Computed values

Task: estimate the r2SCAN meta-GGA result for N-vacancy-assisted migration of N-site O in cubic zirconium(III) nitride (path: the lowest for long-range travel) (remark: not checked against measurements).
Answer: migration barrier 3.57 eV

Q: What does r2SCAN meta-GGA give for an adsorbed Si atom on the Si termination of C54 TiSi₂(011) (top atoms shifted to the lowest form found in the cut's own cell, with a the shortest axis and c the longest) (remark: this method missed its lab check on pure metals' adatoms; its lowest form is Si vacancy plus 2 × Si adatom; a lower path may exist; this form of the face wouldn't be stable in equilibrium)?
A: The migration barrier (along [-100]) is 1.10 eV, the migration barrier counted from the lowest metastable state on its path (along [-100]) is 0.67 eV, the migration barrier (across [-100]) is 1.28 eV and the migration barrier counted from the lowest metastable state on its path (across [-100]) is 0.85 eV.

Q: What does HSE06 hybrid DFT give for K migration by the interstitial mechanism in hexagonal La2O3 (space group P-3m1) (path: the lowest for long-range travel within one plane, charge +1) (remark: not checked against measurements)?
A: The migration barrier is 1.09 eV, the migration volume (positive if pressure raises the barrier) is 21.8 Å³, the slope of the migration barrier with tensile biaxial strain in the (001) plane is 260 meV/%, the slope of the migration barrier with tensile strain under uniaxial stress along [100] (minimum over orientations) is -13 meV/% and the slope of the migration barrier with tensile strain under uniaxial stress along [100] (maximum over orientations) is 120 meV/%.

Task: estimate the r2SCAN meta-GGA result for Al migration by the vacancy mechanism in Ti3SiC2 (space group P63/mmc) (on Si's site, paired with a vacancy of Si) (remark: not checked against measurements; activation energies built on it missed their lab check).
Answer: migration barrier (within the (001) plane) 1.03 eV and top of the highest hop in which the guest moves (above the lowest guest-vacancy pair) 1.03 eV

Q: What does r2SCAN meta-GGA give for an Al vacancy defect (v_Al) in Al₃Hf (space group I4/mmm, No. 139) (D022 structure) (remark: this method missed its lab check on diffusion in compounds)?
A: The migration barrier (in the basal plane) is 1.26 eV, the activation energy of diffusion, formation plus migration (in the basal plane, stoichiometric crystal at 300 °C) is 3.41 eV, the migration barrier (along c) is 1.26 eV and the activation energy of diffusion, formation plus migration (along c, stoichiometric crystal at 300 °C) is 3.41 eV.

Q: What does r2SCAN meta-GGA give for diffusion of the W self-interstitial along the (112)[1-10] symmetric tilt grain boundary in C11b WSi2 (remark: not checked against measurements; a path might leave an antisite behind; may depend on the cell's width)?
A: The migration barrier (along [11-1]) is 2.78 eV, the migration barrier in the easiest direction minus the bulk's is 0.63 eV and the migration barrier in the easiest direction minus the bulk's, plus the segregation energy is -5.87 eV.

Q: What does r2SCAN meta-GGA give for Pd diffusing by the vacancy mechanism in scandium trialuminide (Al₃Sc) (space group Pm3̄m, No. 221) (on Al's site, paired with a vacancy of Al) (remark: not checked against measurements; activation energies built on it missed their lab check)?
A: The migration barrier (in all three dimensions) is 1.30 eV and the top of the highest hop in which the guest moves (above the lowest guest-vacancy pair) is 1.30 eV.

Task: estimate the HSE06 hybrid DFT result for H hopping between interstitial positions in anatase (titanium(IV) oxide) (path: the lowest for long-range travel within one plane, charge +1) (remark: not checked against measurements).
Answer: migration barrier 0.51 eV

Task: estimate the r2SCAN meta-GGA result for B hopping between interstitial positions in monoclinic hafnium dioxide (space group P2₁/c, No. 14) (path: the lowest for long-range travel along one line, charge +3) (remark: not checked against measurements).
Answer: migration barrier 0.55 eV

Q: What does HSE06 hybrid DFT give for C hopping between interstitial positions in β-trisilicon tetranitride (path: the lowest for long-range travel along one line, charge -2) (remark: not checked against measurements)?
A: The migration barrier is 1.84 eV, the migration volume (positive if pressure raises the barrier) is -1.8 Å³, the slope of the migration barrier with tensile biaxial strain in the (001) plane is 53 meV/%, the slope of the migration barrier with tensile strain under uniaxial stress along [100] (minimum over orientations) is -167 meV/% and the slope of the migration barrier with tensile strain under uniaxial stress along [100] (maximum over orientations) is 150 meV/%.

Task: estimate the r2SCAN meta-GGA result for diffusion of the Si self-interstitial in bulk NiSi2 (remark: this method missed its lab check; the defect's lowest form includes an antisite, and might come apart).
Answer: migration barrier 1.14 eV

Q: What does DFT (PBEsol) give for Ta hopping between interstitial positions in zinc blende SiGe (space group F4̄3m, No. 216) (an ordered alloy, path: the lowest for long-range travel, charge 0) (remark: a change of spin could lower the barrier; not checked against measurements)?
A: The migration barrier is 2.19 eV, the migration volume (positive if pressure raises the barrier) is 17.5 Å³, the slope of the migration barrier with tensile biaxial strain in the (001) plane is -110 meV/%, the slope of the migration barrier with tensile strain under uniaxial stress along [110] (minimum over orientations) is -68 meV/% and the slope of the migration barrier with tensile strain under uniaxial stress along [110] (maximum over orientations) is -37 meV/%.

Q: What does r2SCAN meta-GGA give for the Pd adatom on Pd/Si-terminated Fe2P-type Pd2Si(11-21) (top atoms shifted to the lowest form found in the cut's own cell) (remark: this method missed its lab check on pure metals' adatoms; the crystal distorts easily, so it may depend on the cell; the path runs obliquely to this direction)?
A: The migration barrier (along [11-2]) is 0.74 eV, the activation energy of diffusion, formation plus migration (along [11-2], stoichiometric crystal at 300 °C) is 1.60 eV, the migration barrier counted from the lowest metastable state on its path (along [11-2]) is 0.52 eV, the migration barrier (across [11-2]) is 0.74 eV, the activation energy of diffusion, formation plus migration (across [11-2], stoichiometric crystal at 300 °C) is 1.60 eV and the migration barrier counted from the lowest metastable state on its path (across [11-2]) is 0.52 eV.

Task: estimate the HSE06 on r2SCAN geometries result for Mo migration by the vacancy mechanism in Mo2N (space group I41/amd) (self-diffusion) (remark: not checked against measurements; the host's order may not be its lowest; the perfect host can distort, which makes this less sure; a lower path may be missing; a hybrid on so coarse a k-mesh is unreliable in a metal; activation energies built on it missed their lab check).
Answer: migration barrier (along [100]) 2.52 eV

Task: estimate the r2SCAN meta-GGA result for Zr hopping between interstitial positions in cubic diamond (carbon) (path: the lowest for long-range travel, charge 0) (remark: depends on the cell's size).
Answer: migration barrier 3.33 eV

Task: estimate the r2SCAN meta-GGA result for Si migration by the vacancy mechanism in V2AlC (space group P63/mmc) (on Al's site, paired with a vacancy of Al) (remark: not checked against measurements; activation energies built on it missed their lab check).
Answer: migration barrier (within the (001) plane) 0.91 eV and top of the highest hop in which the guest moves (above the lowest guest-vacancy pair) 0.67 eV

Q: What does DFT (PBEsol) give for He migration by the interstitial mechanism in bixbyite In2O3 (space group Ia-3) (path: the lowest for long-range travel, charge 0) (remark: not checked against measurements)?
A: The migration barrier is 0.90 eV, the migration volume (positive if pressure raises the barrier) is 2.5 Å³, the slope of the migration barrier with tensile biaxial strain in the (001) plane (minimum over orientations) is -37 meV/%, the slope of the migration barrier with tensile biaxial strain in the (001) plane (maximum over orientations) is -14 meV/%, the slope of the migration barrier with tensile strain under uniaxial stress along [110] (minimum over orientations) is -34 meV/% and the slope of the migration barrier with tensile strain under uniaxial stress along [110] (maximum over orientations) is 14 meV/%.

Q: What does DFT (PBEsol) give for the Ni adatom on Ni/Si-terminated L12 Ni3Si(110) (ideal cut, lowest-energy termination) (remark: the same calculation in r2SCAN missed its lab check on pure metals' adatoms)?
A: The migration barrier (along [001]) is 1.19 eV, the activation energy of diffusion, formation plus migration (along [001], stoichiometric crystal at 300 °C) is 1.67 eV, the migration barrier (across [001]) is 1.15 eV and the activation energy of diffusion, formation plus migration (across [001], stoichiometric crystal at 300 °C) is 1.62 eV.

Q: What does r2SCAN meta-GGA give for Zn diffusing by the vacancy mechanism in moly disilicide (MoSi₂) (space group I4/mmm, No. 139) (on Si's site, paired with a vacancy of Si) (remark: not checked against measurements; activation energies built on it missed their lab check)?
A: The migration barrier (within the (001) plane) is 0.49 eV, the upper bound on the migration barrier (in all three dimensions) is 1.44 eV and the top of the highest hop in which the guest moves (above the lowest guest-vacancy pair) is 0.36 eV.

Task: estimate the DFT (PBEsol) result for F hopping between interstitial positions in bcc molybdenum (path: the lowest for long-range travel).
Answer: migration barrier 0.24 eV

Task: estimate the HSE06 hybrid DFT result for H hopping between interstitial positions in CuAu-I ordered InGaAs₂ (an ordered alloy, path: the lowest for long-range travel along one line, charge +1) (remark: not checked against measurements).
Answer: migration barrier 0.73 eV

Task: estimate the r2SCAN meta-GGA result for K hopping between interstitial positions in wurtzite gallium mononitride (path: the lowest for long-range travel within one plane, charge +1) (remark: not checked against measurements).
Answer: migration barrier 0.50 eV, migration volume (positive if pressure raises the barrier) 0.0 Å³, slope of the migration barrier with tensile biaxial strain in the (001) plane -114 meV/%, slope of the migration barrier with tensile strain under uniaxial stress along [100] (minimum over orientations) -43 meV/% and slope of the migration barrier with tensile strain under uniaxial stress along [100] (maximum over orientations) -30 meV/%

Q: What does DFT (PBEsol) give for the Al vacancy on Al-terminated D513 Ni2Al3(10-11) (ideal cut, lowest-energy termination) (remark: the same calculation in r2SCAN missed its lab check on pure metals' adatoms)?
A: The migration barrier (along [010]) is 0.33 eV, the activation energy of diffusion, formation plus migration (along [010], stoichiometric crystal at 300 °C) is 0.81 eV, the migration barrier (across [010]) is 1.02 eV and the activation energy of diffusion, formation plus migration (across [010], stoichiometric crystal at 300 °C) is 1.50 eV.

Q: What does RPBE on r2SCAN geometries give for Co hopping between interstitial positions in ditantalum carbide (Ta₂C) (space group P3̄m1, No. 164) (remark: not checked against measurements)?
A: The migration barrier (within the (001) plane) is 2.43 eV, the upper bound on the migration barrier (in all three dimensions) is 3.51 eV and the solution energy at the highest saddle (against bulk Co) is 6.29 eV.